DFT results

| Compound | Case | Functional | Remark | ω_max of H (harmonic) [1/cm] | Bader atomic charge of H [e] |
|---|---|---|---|---|---|
| an O vacancy holding one H in amorphous InGaZnO4 | charge +1, with H bonded to Zn at 1.75 Å, In at 2.01 Å, and 2.70 Å from the nearest O | r2SCAN meta-GGA | a learned potential made the glass; this method's wavenumbers just missed their lab check | 1234 | -0.46 |